At the RPBE//r²SCAN+rVV10 level, the reaction HfCp(OMe)3 → HfC8H12O3* + H* + H* (in which further bonds part too; HfCp(OMe)3 = (cyclopentadienyl)trimethoxohafnium) on clean W(110) (cell footprint 1.13 nm²) (remark: r2SCAN+rVV10 missed its lab check on barriers) shows an activation energy from the adsorbed state of 1.22 eV and a transition-state energy referenced to the reactants at infinite separation of 0.42 eV.
According to r²SCAN+rVV10, monoclinic (P21/c) HfO2 with Mg on 3.12% of the cation sites and compensating vacancies on 1.56% of the O sites (clamped to the polar phase's (001) plane at +1% biaxial strain, in its own lowest orientation, one quasi-random Hf31MgO63 cell) has an effective coordination of Mg atoms of 5.8, a mean bond distance of Mg to its bonded neighbours of 2.124 Å, an effective coordination of Hf atoms of 6.7, a mean bond distance of Hf to its bonded neighbours of 2.129 Å, an effective coordination of O atoms of 3.4 and a mean bond distance of O to its bonded neighbours of 2.130 Å.